Computed values

| compound | space group | case | theory | remark | surface energy per unit area [J m-2] |
|---|---|---|---|---|---|
| Mg2La2Sb2N | I4/mmm | (100) surface, 9.1 Å film | vdW-DF3-opt2 | doubtful: it includes the strain energy of another functional's geometry | 1.07 |
| SnS | P212121 | (001) surface, 13.9 Å film | DFT-PBEsol | - | 0.24 |
| (001) FeNb8 surface | Fmmm, No. 69 | 13.6 Å film | DFT (r2SCAN) | - | 2.38 |
| (110) RuCs2Cl6 surface | Fm-3m, No. 225 | 14.3 Å film | DFT-PBEsol | - | 0.11 |
| (100) Au5Pd7 surface | C2/m, No. 12 | 12.8 Å film | GAM | doubtful: it includes the strain energy of another functional's geometry | 0.89 |
| Ti5NbAl6 | Immm | (001) surface, 17.8 Å film | HSEsol | doubtful: it includes the strain energy of another functional's geometry | 1.94 |
| (101) RuVNb4 surface | P4/mmm, No. 123 | 9.0 Å film | PET-OMat-S (machine-learned potential) | - | 2.43 |
| (010) Cu9Ag surface | C2/m, No. 12 | 5.4 Å film | hybrid DFT (HSE06) | doubtful: it includes the strain energy of another functional's geometry | 1.31 |
| (110) AcOH surface | F-43m, No. 216 | 6.2 Å film | DFT-PBEsol | - | 0.78 |
| (010) orthorhombic SnCd2O4 surface | - | 9.9 Å film | vdW-DF-cx | doubtful: it includes the strain energy of another functional's geometry | 1.17 |
| (10-10) WV2B6 surface | P6/mmm, No. 191 | 18.1 Å film | MACE-MPA-0 (machine-learned potential) | - | 3.04 |
| (11-20) AgCl surface | R3m, No. 160 | 4.2 Å film | WC | doubtful: it includes the strain energy of another functional's geometry | 0.14 |